Formula	Space group	Theory	Result
monoclinic silver scandium fluoride Ag$_5$Sc$_2$F$_{12}$	#12	r2SCAN meta-GGA	hole effective mass at 2° from the normal to the bc plane 2.9 m_0; hole effective mass perpendicular to that direction 38 m_0
monoclinic copper cobalt oxide Cu$_5$Co$_{19}$O$_{32}$	#8	r2SCAN+U	b-axis hole effective mass 8.1 m_0; m*$_h$,a 22 m_0
GdMnCl6	C2	r2SCAN+U+rVV10	hole mass 10° off [101] 0.99 m_0; b-axis hole effective mass 2.3 m_0; hole mass 7° off [10$\bar{1}$] 23 m_0
monoclinic sodium thallium gallium bromide NaTl$_2$GaBr$_4$	#10	r2SCAN+rVV10	hole effective mass at 6° from the c* axis 0.35 m_0; b-axis hole effective mass 0.37 m_0; hole effective mass m$_h$* at 6° from [100] 0.40 m_0
tetragonal Li$_2$(BF$_4$)F	#141	r2SCAN meta-GGA	hole effective mass m$_h$* in the (001) plane 30 m_0; c-axis hole effective mass 28 m_0
triclinic lithium palladium oxide LiPdO$_2$	#2	r2SCAN meta-GGA	hole effective mass m$_h$* at 6° from [100] 0.75 m_0; hole mass 13° off [11$\bar{1}$] 3.4 m_0; hole mass 12° off [1$\bar{1}$$\bar{1}$] 5.1 m_0
rhombohedral cesium rubidium vanadium bromide CsRbV$_2$Br$_8$	#148	r2SCAN+U+rVV10	hole effective mass m$_h$* in the (001) plane 9.0 m_0; c-axis hole effective mass 6.9 m_0
monoclinic cesium lithium mercury fluoride CsLiHgF$_4$	#11	r2SCAN meta-GGA	valence-band hole effective mass at an angle of 3° to c 10 m_0; b-axis hole effective mass 18 m_0; hole effective mass at 3° from the normal to the bc plane 48 m_0
MgIn2S4	P-1	r2SCAN+rVV10	effective hole mass along a direction 8 degrees from the crystallographic b axis 1.1 m_0; hole effective mass m$_h$* at 8° from [100] 1.5 m_0; out-of-plane hole effective mass (⊥ ab) 31 m_0
hexagonal CsGaGeO$_4$	#173	r2SCAN meta-GGA	c-axis hole effective mass 2.5 m_0
monoclinic sodium plutonium sulfide Na$_3$PuS$_4$	#13	r2SCAN meta-GGA	b-axis hole effective mass 1.4 m_0; effective mass of holes in the [101] direction 2.5 m_0; hole mass 2° off [10$\bar{1}$] 14 m_0
orthorhombic TlWSbO$_6$	#46	r2SCAN meta-GGA	b-axis hole effective mass 2.4 m_0; m*$_h$,a 2.7 m_0; c-axis hole effective mass 5.3 m_0
tetragonal palladium molybdenum oxide Pd$_2$MoO$_6$	#136	r2SCAN meta-GGA	hole effective mass m$_h$* in the (001) plane 1.7 m_0; c-axis hole effective mass 4.5 m_0
monoclinic SrBiMnSbO$_6$	#7	r2SCAN+U	hole mass 12° off [10$\bar{1}$] 5.3 m_0; b-axis hole effective mass 6.0 m_0; hole mass 24° off [101] 11 m_0
monoclinic sodium lead bismuth bromide NaPb$_2$BiBr$_8$	#10	r2SCAN+rVV10	valence-band hole effective mass at an angle of 21° to c 0.70 m_0; b-axis hole effective mass 0.89 m_0; hole effective mass at 21° from the normal to the bc plane 2.1 m_0
monoclinic NaClO$_4$·H$_2$O	#15	r2SCAN meta-GGA	b-axis hole effective mass 3.5 m_0; hole effective mass at 19° from the normal to the bc plane 15 m_0
LiCm(CN2)2	P21/m	r2SCAN meta-GGA	hole effective mass at 6° from the normal to the bc plane 0.71 m_0; b-axis hole effective mass 1.1 m_0; valence-band hole effective mass at an angle of 6° to c 5.7 m_0
hexagonal potassium tungsten phosphide K$_6$WP$_4$	#186	r2SCAN+rVV10	hole effective mass m$_h$* in the (001) plane 3.0 m_0; c-axis hole effective mass 8.6 m_0
triclinic Na$_4$MnSbO$_6$	#1	r2SCAN+U	hole mass 8° off [1$\bar{1}$0] 2.0 m_0; hole mass 9° off [110] 14 m_0; hole effective mass at 12° from the c* axis 15 m_0
monoclinic calcium hafnium titanium nitride Ca$_2$HfTiN$_4$	#10	r2SCAN meta-GGA	hole effective mass m$_h$* at 5° from [100] 0.33 m_0; b-axis hole effective mass 0.40 m_0; hole effective mass at 5° from the c* axis 0.93 m_0
Ca3OTe2	C2/c	r2SCAN+rVV10	b-axis hole effective mass 0.86 m_0; hole mass 25° off [101] 1.4 m_0; hole mass 17° off [10$\bar{1}$] 1.6 m_0
monoclinic lanthanum copper selenide LaCuSe$_2$	#14	r2SCAN meta-GGA	hole effective mass at 32° from the c* axis 0.22 m_0; hole effective mass m$_h$* at 32° from [100] 0.93 m_0; b-axis hole effective mass 1.7 m_0
KGaUCl6	P-31c	r2SCAN+U	hole effective mass m$_h$* in the (001) plane 3.9 m_0
DyMnO3	P63cm	r2SCAN+U	hole effective mass m$_h$* in the (001) plane 4.8 m_0; c-axis hole effective mass 18 m_0
Li3Sc2TiS6	C2/m	r2SCAN meta-GGA	b-axis hole effective mass 1.3 m_0; hole mass 9° off [101] 14 m_0; hole mass 9° off [10$\bar{1}$] 38 m_0
KCaZnF6	Imma	r2SCAN meta-GGA	b-axis hole effective mass 1.4 m_0; c-axis hole effective mass 7.4 m_0; m*$_h$,a 11 m_0
trigonal Ca(SH)$_2$	#164	r2SCAN+rVV10	hole effective mass m$_h$* in the (001) plane 1.0 m_0; c-axis hole effective mass 2.6 m_0
monoclinic InTeF	#11	r2SCAN+rVV10	b-axis hole effective mass 0.15 m_0; hole effective mass at 17° from the c* axis 1.1 m_0; hole effective mass m$_h$* at 17° from [100] 5.5 m_0
hexagonal RbMg(CO$_3$)F	#189	r2SCAN meta-GGA	hole effective mass m$_h$* in the (001) plane 2.3 m_0
monoclinic CaSbS$_2$I	#12	r2SCAN+rVV10	hole mass 9° off [101] 0.78 m_0; b-axis hole effective mass 1.0 m_0; hole mass 7° off [10$\bar{1}$] 3.0 m_0
orthorhombic potassium lithium vanadium sulfide KLi$_2$VS$_4$	#40	r2SCAN+rVV10	b-axis hole effective mass 1.2 m_0; m*$_h$,a 1.3 m_0; c-axis hole effective mass 1.8 m_0
triclinic manganese indium fluoride MnInF$_4$	#2	r2SCAN+U	hole effective mass m$_h$* at 6° from [100] 3.8 m_0; effective hole mass along a direction 5 degrees from the crystallographic b axis 23 m_0; hole effective mass at 5° from the c* axis 43 m_0